DFT results

Within r2SCAN+rVV10, the band of the bend of OH bonded to Hf and Si (mixed with the bend of OH bonded to Hf; Hf-O stretch of OH bonded to Hf; the lower in wavenumber of 2 such; 2 modes per cell) at the reacting site before the step Hf-O-H* + SiMe3(NMe2) → Hf-O-SiMe3* + HNMe2 (earlier: HfCl4 binds at O-H and loses Cl as HCl, then H2O replaces the grafted group's Cl with OH, releasing HCl (three times)) on α-cristobalite SiO₂(101) surface with 4.9 single silanol groups per nm² (simulation cell of 1.6 nm²) (remark: not checked against measurements; less sure, as it couples to atoms that were held) is found to have an absolute IR intensity A per cell (E-field perpendicular to the surface) of 33 km/mol.